At the hybrid DFT (HSE06) level, Ba substituting for La (8-fold site) in La4IrO7 (space group C2/m) (1 in 12) (remark: doubtful: the k-points may have missed a band edge, or a crossing of bands) shows a N(E) within ~0.4 eV of EF of 0.096 states/eV per atom.

At the DFT (r2SCAN) level, neutral Va_Mn in rubidium manganese hydride (Rb3MnH5) (space group I4/mcm, #140) (periodic cell with 36 atoms) (remark: not the ground state; doubtful: the cell, or its vacuum, may be too small for this result) shows a calculated maximum gap around the Fermi energy of 1.873 eV and a calculated gap between the highest occupied and lowest unoccupied levels of 1.873 eV.

At the DFT (r2SCAN) level, the (101) surface of CaPd2Au4 (space group I4/mmm) (12.7 Å film) shows a work function of 4.91 eV.

At the DFT (r2SCAN) level, the (010) surface of MgIrP (space group P21/c) (10.3 Å film) shows a work function of 4.44 eV.

At the DFT-PBEsol level, Ba2OFAt (space group C2/m, #12) shows a cell length a of 14.18 Å, a length of lattice vector b of 4.338 Å and a c lattice constant of 10.71 Å.

At the HISS+SOC level, a (010)-oriented surface of Hf-Zr-Bi compound HfZrBi (space group Pnma, #62) (t_film = 7.8 Å) shows a calculated bandgap energy of 0.00 eV.

According to hybrid DFT (HSE06), Pt substituting for V in tetragonal LaVO4 (space group I41/amd) (25% Pt) has a cell length a of 7.471 Å, a c lattice constant of 6.648 Å, a ⟨dNN⟩ (dopant site, 4-fold coordination) of 1.859 Å and an atomic volume change ΔΩ/Ω0 of 2.276 %.

According to DFT-PBEsol, the Ag-In compound Ag8In3 (space group C2/m, #12) has a N(E) within ~0.4 eV of EF of 0.270 states/eV per atom.

At the DFT (r2SCAN) level, the Eu-Fe-Al compound EuFe4Al8 (space group I4/mmm, #139) shows a N(E) within ~0.4 eV of EF of 0.802 states/eV per atom, a spin polarisation in the vicinity of the Fermi level of 17.08 % and a highest spin moment of any atom of 6.643 μ_B.

According to DFT-PBEsol, Co_Si in Mg2SiO4 (space group Cmc21, #36) (1/10 substitution) (remark: doubtful: the cell isn't fully relaxed) has a calculated maximum gap around the Fermi energy of 2.081 eV and a calculated gap between the highest occupied and lowest unoccupied levels of 0.144 eV. Experiment gives undoped Mg2SiO4 (forsterite, Pnma) a band gap of 8.4 eV (single crystal).

According to r²SCAN+rVV10, neutral Va_In (site 2 of 2) in In2Al5P4As3 (space group R3m, #160) (periodic cell with 42 atoms) (remark: doubtful) has a total magnetization of the cell of 0.993 μ_B.

At the DFT (LDA) level, the (100) surface of Cu2Ge (space group P4/nmm) (9.2 Å film) shows a work function of 4.93 eV.

At the DFT-PBEsol level, a (11-20)-oriented surface of Ag-Cu compound Ag3Cu (space group R-3m, #166) (t_film = 7.0 Å) shows a N(E) within ~0.2 eV of EF of 0.264 states/eV per atom.

According to DFT (r2SCAN), the rock salt CeN(110) surface (t_film = 5.3 Å) has a mean nearest-neighbour (NN) spacing of 2.415 Å, a film thickness measured between the outermost atomic centers of 3.482 Å and a smallest interatomic separation of 2.339 Å.

According to DFT (r2SCAN), neutral Ce_Ni in Ce-Ni-Al compound CeNi2Al3 (space group P6/mmm, #191) (periodic cell with 36 atoms) has an average outward relaxation of the first-neighbor shell around the defect of 0.243 Å and a displacement d_max of the most displaced host atom of 0.255 Å.

According to HSE12, AgSnSiSe4 (space group C2, #5) has a calculated bandgap energy of 0.00 eV.